DFT results

With sX-LDA, we obtain for LiAgIn2Se4 in C2 a calculated VBM–CBM gap of 1.5 eV.

Calculations on C8H18N2S4 in C2/m with HSE12s yield a calculated VBM–CBM gap of 2.9 eV.

With evGW0@r2SCAN, we obtain for Ba3ZrTi2O9 in Amm2 (at 12 GPa) a calculated VBM–CBM gap of 4.1 eV.

Calculations on Ge3SiC4 in P-6m2 ([11-20] axis strained by +2%, remaining dimensions unchanged) with HSE06 yield a calculated VBM–CBM gap of 2.2 eV.

Calculations on KClF6 in R-3m ((11-20) biaxial strain, ε_∥ = +1.6%, ε_⊥ = 0) with BLYP+D3 yield a calculated VBM–CBM gap of 2.6 eV.

Calculations on ZrMnO4 in P2_1/c with HSE06 yield a calculated VBM–CBM gap of 2.3 eV.

With r2SCAN+rVV10, we obtain for Nb2Mo2CN2 in Imm2 a calculated VBM–CBM gap of 0.0 eV.

Calculations on IrSn8 in P-62m with HSE06 yield a calculated VBM–CBM gap of 0.0 eV.

Calculations on Co4Ga3Sn in R-3m with LDA yield a calculated VBM–CBM gap of 0.0 eV.

Calculations on C14H10N4S4 in C2/m with rVV10 yield a calculated VBM–CBM gap of 0.0 eV.

Calculations on LaFeAl4 in Pmma with HSE06 yield a calculated VBM–CBM gap of 0.0 eV.

With HSE06+D3(BJ), we obtain for PdGeS4 in P2/m (at the lattice parameters of PdGeSe4) a calculated VBM–CBM gap of 1.0 eV.